Calculated properties

Within r²SCAN, a neutral Ni-on-Zr antisite (NiZr) in Ni₄ZrHf (F-43m) (24-atom cell, from the pure elements) is found to have a ΔEf of -0.22 eV. the (100) ScY₂Te₂ surface (P4/mbm) (12.0 Å film) was studied in HSE12s, where its near-Fermi-level density of states (DOS, window half-width ≈ 0.2 eV) equals 0.811 states/eV per atom. The (110) surface of FeCo4Al5 (P4/mmm) (8.0 Å film) was studied in GGA-PBEsol, where its specific surface energy equals 2.46 J/m2. Cu₄AgDy (I-4m2) was studied in GGA-PBEsol, where its near-Fermi-level density of states (DOS, window half-width ≈ 0.4 eV) equals 1.200 states/eV per atom, its spin polarization near the Fermi level equals -59.99 % and its highest spin moment of any atom equals 4.765 Bohr magnetons.